DFT results

* T2-phase Ta5GeB2, neutral vacancy on the B sublattice, B-rich: r2SCAN unrelaxed defect formation energy 3.92 eV, change in total magnetic moment 0.0 Bohr magnetons
* Al2(CN2)3 (11-20) surface [R-3c], CN4-terminated, with 2 C beneath: r2SCAN Δz of surface C (positive away from the slab center) 0.03 angstrom, Δz of surface N (positive away from the slab center) -0.01 angstrom
* Ti4CN3 (01-15) surface [R-3m], N-terminated, with Ti, N, Ti and C beneath and, on the other side, Ti-terminated, with N, Ti and C beneath: r2SCAN surface energy averaged over both terminations 2.11 J/m², half the trace of the mean surface stress tensor (tensile positive) 2.0 N/m
* Te2O3F2 [P-1], antisite F on the O sublattice, site 2i at 0.14 0.68 0.07, in the growth that favours it most: r2SCAN+rVV10 with HSE06 band edges (remark: further charges may be stable) defect formation energy with EF halfway between the VBM and CBM 0.08 eV
* Sc3Co2Si4 [C2/m], (010) surface, ending in Sc3Co2Si4 over Sc3Co2Si4: r2SCAN E_vac − EF 4.3 eV
* Ho-Au-Sn compound Ho2Au2Sn [P42/mnm], (100) surface plane, terminated by half a layer of Sn, with 2 Au beneath: r2SCAN isotropic part of the surface stress tensor (positive for tension) 2.0 N/m
* Zr3CN2 (0001) surface [P-3m1], terminated by half a layer of Zr, with N beneath: r2SCAN E_vac − EF 3.8 eV
* BaGa4O7 [Pmn21], Mg on Ga's site, site 4b at 0.25 0.19 0.48, in the growth that favours it most: r2SCAN with HSE06 band edges defect formation energy with EF halfway between the VBM and CBM 1.34 eV
* Ba3Sr4O7 [Immm], interstitial Ba: r2SCAN with HSE06 band edges (remark: further charges may be stable) number of unpaired electrons in the +2 charge state 0.00, number of unpaired electrons in the +1 charge state 1, number of unpaired electrons in the 0 charge state 0.00
* ordoñezite (ZnSb2O6), vacancy on the Sb sublattice: r2SCAN with HSE06 band edges number of unpaired electrons in the +1 charge state 0.00, number of unpaired electrons in the 0 charge state 1, number of unpaired electrons in the -1 charge state 0.00, number of unpaired electrons in the -3 charge state 2
* Sc5Ag4Zn [P4/mmm], (001) surface, ending in Sc over Zn: r2SCAN E_vac − EF 3.2 eV
* Li-Y-Ga compound LiYGa4 [P-6m2], (10-11) surface plane, Li-terminated, with Ga beneath: r2SCAN E_vac − EF 3.4 eV